compound  space group  system  theory  remark  result
cubic CaZrF6  Fm-3m  (001) surface, 4.3 Å film  r2SCAN meta-GGA  -  electron affinity 2.48 eV
Al4CoCu3 (110)  P4/mmm  4.1 Å thick film  WC  -  density of states within about 0.2 eV of the Fermi energy 0.457 states/eV per atom; largest atomic spin magnetic moment 0.734 μ_B
CaNi2In2  C2/m  (010) surface, 11.9 Å film  TM  -  density of states within about 0.2 eV of the Fermi energy 0.719 states/eV per atom
Fe6Mn3Ni2Pd  P4mm  Co_Ni center (next to 8 Fe and 4 Mn), on 1 of 8 sublattice sites  r2SCAN meta-GGA  -  density of states within about 0.4 eV of the Fermi energy 0.634 states/eV per atom; spin polarisation of the electronic states near the Fermi level -52.78 %; total magnetization of the cell 120.8 μ_B; largest atomic spin magnetic moment 3.652 μ_B
GaMn2W  Fm-3m  -  r2SCAN meta-GGA  -  density of states within about 0.2 eV of the Fermi energy 0.399 states/eV per atom; ⟨v_F⟩ 3.788 10⁵ m/s; spin polarisation of the electronic states near the Fermi level -12.86 %; largest atomic spin magnetic moment 3.322 μ_B
AgBeO4V  I-4  Be_i^{0} center, cell size N_atoms = 35  HSE06 hybrid DFT  doubtful  calculated largest E_g near the Fermi energy 2.375 eV
lithium aluminate  I41/amd  V_O^{0} center, cell size N_atoms = 40  r2SCAN meta-GGA  -  calculated largest E_g near the Fermi energy 4.215 eV; calculated gap between the highest occupied and lowest unoccupied levels 4.215 eV
Cd2MgSe6Zn3  Cm  V_Zn^{0} center (site 3 of 3), cell size N_atoms = 36  DFT-LDA  doubtful: the moment doesn't fit the electron count, so bands are partly filled on this k-mesh  total magnetization of the cell 1.054 μ_B; largest atomic spin magnetic moment 0.228 μ_B
WRh2Co  Ama2  -  HSE06 hybrid DFT  -  calculated VBM–CBM gap 0.00 eV
Pt2Sn3  P63/mmc  Ag substituting for Sn (10-fold site), 16.7% Ag  r²SCAN+D3(BJ)  -  density of states within about 0.4 eV of the Fermi energy 0.320 states/eV per atom
Ag9BiIn2  P4/mmm  V_Ag^{0} center (site 1 of 4), cell size N_atoms = 24  r²SCAN+D4  -  density of states within about 0.4 eV of the Fermi energy 0.312 states/eV per atom
KLaNaNbO5  P4/nmm  Mo_Nb center, on 1 of 4 sublattice sites  r2SCAN meta-GGA  -  total magnetization of the cell 1 μ_B
AlCl6Fr2K (110)  Fm-3m  7.5 Å thick film  DFT (PBEsol)  -  ionization potential 6.20 eV
Rb2SSe3SrZn2  Cm  -  DFT (PBEsol)  -  electron effective mass m* 0.23 m₀
Al4Nb2Ni3Ru3  P1  Nb_Ru^{0} center (site 1 of 3), cell size N_atoms = 36  BEEF-vdW  -  density of states within about 0.4 eV of the Fermi energy 0.536 states/eV per atom
Ga4AlP2As3  P1  neutral P vacancy (next to 4 Ga), 30-atom cell, from the pure elements  r2SCAN meta-GGA  -  E_form 3.77 eV
Ta10W8CoRu  I4/mmm  -  HSE12s  -  density of states within about 0.4 eV of the Fermi energy 0.546 states/eV per atom
CuTaZn2 (110)  P4/mmm  3.9 Å thick film  MS1  -  work function Φ 4.20 eV
LaNi3GaB  P-31m  neutral La vacancy (next to 6 B, 2 La and 12 Ni), 36-atom cell  r2SCAN meta-GGA  -  average outward movement of the atoms coordinating the defect site -0.118 angstrom; max. displacement of host atoms 1.118 angstrom
Hf2Ir5Pt  Pbam  V_Ir^{0} center (site 1 of 3), 32-atom simulation cell, with respect to the elemental phases  MS-PBEl  doubtful: it includes the strain energy of another functional's geometry  E_form 3.14 eV
Cr3Si2Ti3  R32  -  MS1  doubtful: it includes the strain energy of another functional's geometry  formation energy from the elements -0.19 eV atom⁻¹
Br6HOs  C2/m  -  HSE06+D3  -  average nearest-neighbor distance for bromine atoms 2.182 angstrom
Hf2P2Pd  P63/mmc  -  HSE06 hybrid DFT  -  calculated VBM–CBM gap 0.00 eV
Co2FeMn2Ni7  P4mm  Re_Mn center (next to 12 Ni), on 1 of 8 sublattice sites  r2SCAN meta-GGA  -  substitutional energy 1.09 eV